Computed values

formula	symmetry	functional	result
Ba₂SiSe₅	Cm	r2SCAN+rVV10	elastic modulus c44 7.5 GPa; elastic modulus c55 7.2 GPa; elastic modulus c66 14.1 GPa; elastic modulus c15 2.3 GPa; elastic modulus c25 2.7 GPa; elastic modulus c35 -7.9 GPa
Y6BiSb5	C2/m	r2SCAN+rVV10	reflectance (λ = 450 nm) 39 %; reflectance (λ = 550 nm) 39 %; reflectance (λ = 633 nm) 40 %; reflectance (λ = 650 nm) 40 %
Ca2NbPt3Si4	P-4m2	r2SCAN	mean Bader charge on calcium atoms 1.43 e; mean Bader charge on niobium atoms 1.02 e; mean Bader charge on platinum atoms -1.88 e; mean Bader charge on silicon atoms 0.44 e
V₄AlS₈	F4̄3m	HSE06	conduction-band effective mass 0.67 mₑ
NaAgV2O4F4	P2/c	r2SCAN	principal component of the electric field gradient at the vanadium site -1.89 ×10²¹ V/m²; ηQ(V) 0.78; magnitude of the V quadrupole coupling constant 2.38 MHz; highest ν_NQR(V) 0.476 MHz
Zn₃Ag₄Mg₂	C2/m	r2SCAN	DOS at the Fermi level 0.24 per eV per atom
GaAuS₂	I4̄2d	r2SCAN	band gap Eg neglecting spin-orbit coupling (r2SCAN) 0.37 eV
GaY	Cmcm	r2SCAN	slope of ln(magnetic moment) vs. ln(volume) -0.27; bulk modulus (K) 72.0 GPa
C₆H₁₈N₁₆O₆	P1̄	r2SCAN+rVV10	hole band mass in a direction inclined at 18° to [100] 3.1 mₑ; hole mass mh at 10 degrees from [11̄0] 8.1 mₑ
CrP₅O₁₅	Pc	r2SCAN+U+rVV10	density of states effective mass of holes 7.5 mₑ; effective density of states for holes at T = 300 K 5.2e+20 per cm³; spacing between the uppermost valence band and the next one of like spin 0.00 eV
CrMo2Se2S4	R3m	r2SCAN+rVV10	per-atom electron population of the occupied S(3p) states 4.3; centre of gravity of the occupied S 3p states with respect to the top of the valence band -3.89 eV
MoV₂Se₂S₄	P3m1	r2SCAN+rVV10	charge-current spin polarization Pj 1 %